First-principles data

Task: estimate the SCAN+rVV10 result for the neutral Ga vacancy (V(Ga)) (next to 4 As) in ordered In₀.₅Ga₀.₅As₀.₇₅Sb₀.₂₅ (Pmm2, No. 25) (32-atom cell, from the pure elements) (remark: doubtful: it includes the strain energy of another functional's geometry).
Answer: formation energy 2.68 eV

Q: What does DFT (PBEsol) give for the (101̄0) TiLiRb₂Cl₆ surface (P3̄m1, No. 164) (12.1 Å film)?
A: The largest spin moment on one atom is 0.817 μB.

Task: estimate the r2SCAN-L result for substitutional Ni (Ni(Au)) in gold (Im3̄m, No. 229) (3.12% Ni).
Answer: density of states within about 0.4 eV of the Fermi level 0.341 states/eV per atom

Q: What does vdW-DF2 give for a 2D sheet of SnKFBr₂ (P2₁/m, No. 11) (1 layer)?
A: The electron affinity is 3.13 eV.

Q: What does r2SCAN+D3(BJ) give for ordered Mg₀.₅Hg₄.₅BeS₃Te₃ (Cm, No. 8)?
A: The formation energy is -0.34 eV per atom.

Task: estimate the r2SCAN meta-GGA result for RhSc₅Mg₄ (P4/mmm, No. 123) (remark: doubtful).
Answer: density of states within about 0.2 eV of the Fermi level 0.799 states/eV per atom

Task: estimate the r2SCAN meta-GGA result for a neutral Al-on-Ga antisite (Al(Ga)) in ordered Ga₀.₁₂₅Al₀.₈₇₅P (P3m1, No. 156) (64-atom cell, from the pure elements).
Answer: formation energy -0.46 eV

Q: What does r2SCAN meta-GGA give for Zn3Al (P4/mmm)?
A: The lattice constant a is 2.766 Å and the lattice constant c is 7.758 Å.

Task: estimate the DFT (PBEsol) result for the (110) Co₂NbMg surface (P4/mmm, No. 123) (8.6 Å film).
Answer: surface energy 1.84 J/m²

Task: estimate the HSE12s result for a neutral Zn vacancy (5-fold site) in Ca3Cu3Zn8 (C2/m) (28-atom cell).
Answer: density of states within about 0.4 eV of the Fermi level 0.369 states/eV per atom

Task: estimate the HSE06 hybrid DFT result for NbCo5Al4 (P4/mmm).
Answer: density of states within about 0.4 eV of the Fermi level 0.237 states/eV per atom

Task: estimate the r2SCAN meta-GGA result for a Ge substitutional on In (Ge(In)) (site 1 of 5) in AlIn₅P₄Sb₂ (P1, No. 1) (1 in 20) (remark: doubtful).
Answer: substitution energy 0.91 eV

Q: What does r2SCAN meta-GGA give for Ni₇Pt₂Mn₂ (C2/m, No. 12)?
A: The net magnetic moment is 1.23 μB per atom.

Task: estimate the GAM result for a neutral Sc-on-Ca antisite (Sc(Ca)) in ScCaSb (P4/nmm, No. 129) (24-atom cell, from the pure elements) (remark: doubtful: it includes the strain energy of another functional's geometry).
Answer: formation energy 0.11 eV

Q: What does DFT (PBEsol) give for ordered Hf₁.₅Ti₀.₅CrSi₂ (Amm2, No. 38)?
A: The density is 8.729 g/cm³, the mean distance to the nearest neighbour is 2.473 Å, the lattice constant a is 3.740 Å, the lattice constant b is 9.104 Å, the lattice constant c is 8.935 Å and the mean distance from Hf to its 15 nearest neighbours is 2.974 Å.

Task: estimate the r2SCAN meta-GGA result for a neutral native N interstitial (Nᵢ) in CrVTi₄N₆ (C2/m, No. 12) (24-atom cell) (remark: doubtful).
Answer: largest spin moment on one atom 2.070 μB

Q: What does optB88-vdW give for the (112̄0) ZnCs₄As₂ surface (R3̄m, No. 166) (6.2 Å film) (remark: doubtful: it includes the strain energy of another functional's geometry)?
A: The surface energy is 0.29 J/m².

Task: estimate the HISS result for the neutral Au vacancy (V(Au)) (next to 12 Au) in Au₇Ca (Fm3̄m, No. 225) (32-atom cell).
Answer: density of states within about 0.4 eV of the Fermi level 0.278 states/eV per atom

Task: estimate the DFT (PBEsol) result for Al₄CdSb₄Se (Cm, No. 8).
Answer: mean electron effective mass 0.10 electron masses

Task: estimate the SevenNet-0 (machine-learned potential) result for TaNb2Mo3 (P4/mmm) (remark: without LO-TO splitting).
Answer: highest zone-center phonon frequency 201 cm⁻¹

Task: estimate the GAM result for the neutral Ni vacancy (V(Ni)) (site 3 of 4) in Ni₉Mn₂Sb (P4/mmm, No. 123) (48-atom cell).
Answer: density of states within about 0.4 eV of the Fermi level 0.859 states/eV per atom, spin polarisation near the Fermi level -30.62 %, net spin moment of the cell 42.52 μB and largest spin moment on one atom 3.632 μB

Q: What does HSE06 hybrid DFT give for a Ba substitutional on La (Ba(La)) in LaSbP₂ (Cm, No. 8) (25% Ba)?
A: The calculated gap between filled and empty levels is 0.000 eV.

Task: estimate the HISS result for a neutral Ga-on-In antisite (Ga(In)) (site 2 of 2) in ordered In₀.₅Ga₀.₅Sb (R3m, No. 160) (32-atom cell).
Answer: density of states within about 0.4 eV of the Fermi level 0.018 states/eV per atom

Task: estimate the WC result for Te substituting for Se in La3BiSe2 (P-3m1) (1 in 8).
Answer: density of states within about 0.4 eV of the Fermi level 0.523 states/eV per atom